Simulation summary

ordered Ta0.5Nb0.5 (P42/mmc, No. 131), (102) surface by DFT-r2SCAN -> work function 3.9 eV
AgHf6C4S4 (P2/m, No. 10), (001) surface by DFT-r2SCAN -> work function 4.0 eV
Al2IrFe (Fm-3m, No. 225), (111) surface by DFT-r2SCAN -> work function 4.2 eV
NiTaB2 (Pnma, No. 62), (210) surface, spin polarisation off by DFT-r2SCAN -> work function 4.7 eV
Al2Ru2La2B (I4/mmm, No. 139), (001) surface by DFT-PBEsol -> work function 2.2 eV
BiIn2 (P63/mmc, No. 194), (11-20) surface by r2SCAN+rVV10 -> work function 4.0 eV
Sn2Zr (Fddd, No. 70), (111) surface by DFT-r2SCAN -> work function 4.2 eV
ordered RhIn0.5Ga0.5 (Fm-3m, No. 225), (331) surface by r2SCAN+rVV10 -> work function 4.7 eV
Sn4NiCo3Nb4 (P-43m, No. 215), (100) surface, spin polarisation off by DFT-r2SCAN -> work function 4.2 eV
PbLaGe (Cmcm, No. 63), (151) surface by DFT-r2SCAN -> work function 3.2 eV
Y5Ge3C (P63/mcm, No. 193), (11-22) surface by DFT-PBEsol -> work function 3.3 eV
IrTi2 (I4/mmm, No. 139), (101) surface by DFT-r2SCAN -> work function 3.3 eV